DFT results

Q: What does r²SCAN give for La$_2$ScAl$_3$ (space group R$\bar{3}$m)?
A: The Al 3p electron count per atom (filled states) is 2.2 and the occupied Al 3p band centre relative to E$_F$ is -2.08 eV.

Q: What does r²SCAN give for NaSeO$_2$Cl (space group P2$_1$/m)?
A: The average partial charge on sodium by Bader partitioning is 0.89 e, the average partial charge on selenium by Bader partitioning is 2.04 e, the average partial charge on chlorine by Bader partitioning is -0.78 e and the average partial charge on oxygen by Bader partitioning is -1.07 e.

Task: estimate the r2SCAN+rVV10 result for CsRbCa$_2$Bi$_2$ (space group P4mm).
Answer: distance between the nearest calcium and bismuth atoms 3.22 Å, distance between the nearest cesium and bismuth atoms 3.84 Å and distance between the nearest rubidium and bismuth atoms 3.86 Å

Task: estimate the r²SCAN result for AgZrSi$_2$O$_7$ (space group C2).
Answer: distance between the nearest silicon and oxygen atoms 1.61 Å, distance between the nearest zirconium and oxygen atoms 2.01 Å and distance between the nearest silver and oxygen atoms 2.21 Å

Task: estimate the r2SCAN+rVV10 result for LaY$_2$As$_3$ (space group P$\bar{3}$m1) (remark: metallic, and in good metals electrons carry most of the heat).
Answer: K/μ 1.51, longitudinal elastic wave velocity (v$_l$) 5.09 km/s, v$_t$ 3.02 km/s, average sound speed v$_{avg}$ 3.34 km/s, characteristic Debye temperature Θ 335 K and glass limit of κ$_{lat}$ 0.70 W/(m K)

Q: What does r²SCAN give for Mg3Rh2Ga9 (space group Immm)?
A: The NN Ga–Ga separation is 2.55 Å, the distance between the nearest rhodium and gallium atoms is 2.57 Å, the distance between the nearest magnesium and rhodium atoms is 2.82 Å and the distance between the nearest magnesium and gallium atoms is 2.94 Å.

Q: What does r2SCAN+rVV10 give for Sr8SbAs5 (space group I-4)?
A: The average partial charge on strontium by Bader partitioning is 1.38 e, the average partial charge on antimony by Bader partitioning is -1.71 e and the average partial charge on arsenic by Bader partitioning is -1.86 e.

Q: What does r²SCAN give for Y$_6$MnS$_8$ (space group Fm$\bar{3}$m)?
A: The mean atoms-in-molecules (AIM) basin volume for Y is 15.0 Å³, the mean atoms-in-molecules (AIM) basin volume for Mn is 11.9 Å³ and the mean atoms-in-molecules (AIM) basin volume for S is 28.6 Å³.

Task: estimate the r²SCAN result for La$_2$CrGa$_6$ (space group Fm$\bar{3}$m).
Answer: shear modulus of elasticity 42.6 GPa, E 106 GPa, Poisson ratio 0.25, density 6.67 g cm⁻³, bulk modulus −V(∂P/∂V) 71.1 GPa and A^U 0.69

Q: What does r²SCAN give for Rh2GeP (space group P21/c)?
A: The reflectivity at 450 nm is 49 %, the reflectivity at 550 nm is 52 %, the reflectivity at 633 nm is 52 % and the reflectivity at 650 nm is 52 %.

Q: What does r²SCAN give for TiO(SeO$_4$) (space group C2/c)?
A: The shear modulus of elasticity is 40.0 GPa, the E is 98.6 GPa, the Poisson ratio is 0.23, the density is 3.73 g cm⁻³, the bulk modulus −V(∂P/∂V) is 48.1 GPa and the A^U is 1.9.

Q: What does r²SCAN give for LaCr6S8 (space group R-3)?
A: The occupied S 3p band centre relative to E$_F$ is -4.14 eV.

Task: estimate the r2SCAN+rVV10 result for ScIn$_2$Se$_4$ (space group R$\bar{3}$m).
Answer: Sc 3d electron count per atom (filled states) 1.7, occupied Sc 3d band centre relative to E$_F$ -3.48 eV, In 5s electron count per atom (filled states) 1.1, occupied In 5s band centre relative to E$_F$ -7.18 eV, In 5p electron count per atom (filled states) 1.5 and Se 4p electron count per atom (filled states) 4.6

Task: estimate the r²SCAN result for Sr$_4$WN$_4$Cl$_2$ (space group P2$_1$/m).
Answer: mean atoms-in-molecules (AIM) basin volume for Sr 18.9 Å³, mean atoms-in-molecules (AIM) basin volume for W 12.1 Å³, mean atoms-in-molecules (AIM) basin volume for N 19.3 Å³ and mean atoms-in-molecules (AIM) basin volume for Cl 35.7 Å³

Task: estimate the r²SCAN result for trigonal Mn4 Nb1 W1 (space group P-3m1, trigonal).
Answer: net spin moment 0.00 μB per atom

Task: estimate the r2SCAN+U result for Co$_2$O$_3$ (space group Pbca).
Answer: Co 3d electron count per atom (filled states) 7.2, occupied Co 3d band centre relative to the VBM -1.98 eV, O 2p electron count per atom (filled states) 5.0 and occupied O 2p band centre relative to the VBM -3.66 eV

Q: What does r²SCAN give for trigonal Mn1 O6 Te1 Tl1 (space group P312, trigonal)?
A: The daylight transmittance of a 10 nm film is 74 %, the bandwidth of hyperbolic dispersion is 0.11 eV and the mean imaginary dielectric constant ε₂ due to interband transitions at wavelengths of 800 to 2500 nm is 1.2.

Task: estimate the r²SCAN result for Co$_2$Rh$_3$Ir$_3$ (space group Immm).
Answer: calculated E$_g$ (with SOC) 0.00 eV

Q: What does HSE give for K$_6$PdF$_{12}$ (space group R$\bar{3}$)?
A: The calculated energy band gap is 0.00 eV.

Task: estimate the r²SCAN result for SrGa$_2$Al (space group Pnma).
Answer: elastic constant C$_{11}$ 110 GPa, elastic constant C$_{12}$ 29.2 GPa, elastic constant C$_{13}$ 25.3 GPa, elastic constant C$_{22}$ 113 GPa, elastic constant C$_{23}$ 18.5 GPa and elastic constant C$_{33}$ 136 GPa

Task: estimate the r2SCAN+U result for CuNi$_9$O$_{10}$ (space group P$\bar{1}$).
Answer: K/μ 2.20, longitudinal elastic wave velocity (v$_l$) 7.02 km/s, v$_t$ 3.73 km/s, average sound speed v$_{avg}$ 4.17 km/s, characteristic Debye temperature Θ 593 K and glass limit of κ$_{lat}$ 1.8 W/(m K)

Q: What does HSE give for C$_9$H$_6$O$_8$Pb$_2$ (space group P$\bar{1}$)?
A: The calculated energy band gap is 4.14 eV.

Q: What does r²SCAN give for NiPd$_7$Cu$_4$ (space group P$\bar{1}$)?
A: The mean atoms-in-molecules (AIM) basin volume for Ni is 11.1 Å³, the mean atoms-in-molecules (AIM) basin volume for Pd is 15.3 Å³ and the mean atoms-in-molecules (AIM) basin volume for Cu is 11.3 Å³.

Task: estimate the r²SCAN result for YSc$_3$ (space group P6$_3$/mmc).
Answer: Y 4d electron count per atom (filled states) 2.3, occupied Y 4d band centre relative to E$_F$ -1.11 eV, Sc 3d electron count per atom (filled states) 1.8 and occupied Sc 3d band centre relative to E$_F$ -0.93 eV